DFT results

Within HSE06 ΔSCF on r2SCAN+rVV10 geometries, a surface Hf atom (bonded to 6 O, and to Br of the adsorbate; 1.3 Å below the adsorbate-free surface's top heavy atom; one of 2 alike) beside reacted Br2 (split into Br (on Hf) and Br (on O)) on bare (1̄11) surface of monoclinic HfO₂ (areal coverage of 0.76 per square nanometer) (remark: its lab check passed, but had no case like this; other products may be lower; less sure for a transition metal in a compound) is found to have a Hf 4f7/2 core-level shift with respect to the substrate line of 0.11 eV.